Simulation summary

hafnium titanium tantalum germanide HfTiTa2Ge2 [P4mm, #99] by AM05 (remark: doubtful: it includes the strain energy of another functional's geometry) → energy of mixing from HfTaGe and TiTaGe in the P4/nmm structure 10.06 meV/atom